PBEsol predicts that Cd2 Mo1 O7 Si1 [Cm, no. 8] has a bulk modulus B of 97 GPa.

PBE predicts that ordered Hf0.5Ti0.5Si2 [Amm2, no. 38] (-1.5% uniaxial strain along [001], other dimensions held) has a theoretical E_gap of 0.00 eV.